1. BiSn4In2 in No. 65: DFT (r2SCAN) interband imaginary permittivity ε″ at 3 eV 7.6, interband imaginary permittivity ε″ at 5 eV 2.2
2. ZrCoCe2S5 in No. 36: DFT (r2SCAN) volume 20.6 Å³/atom
3. WIrTe4 in No. 8: r²SCAN+rVV10 C11 37.1 GPa, C12 17.2 GPa, C13 16.0 GPa, C22 111 GPa, C23 39.9 GPa, C33 126 GPa
4. Pd4GaBi in Pmna: DFT (r2SCAN) abs(CQ) for Bi 359 MHz, highest nuclear quadrupole resonance frequency of bismuth 57.8 MHz
5. TiW3 in P4/mmm: DFT (r2SCAN) Ti–W nearest-neighbor distance 2.74 Å, shortest W–W bond length 2.74 Å
6. VU3Rb3S8 in No. 166: r²SCAN+rVV10 U 6d contribution to N(EF) in states per eV per U atom 0.18, U 5f contribution to N(EF) in states per eV per U atom 0.80, V 3d contribution to N(EF) in states per eV per V atom 0.16, S 3p contribution to N(EF) in states per eV per S atom 0.045
7. MnCrSc in No. 38: DFT (r2SCAN) ρλ product along the least favorable axis 51.9 ×10⁻¹⁶ Ω m²
8. SnInAgSe3 in No. 63: r²SCAN+rVV10 CBM effective mass 0.37 m0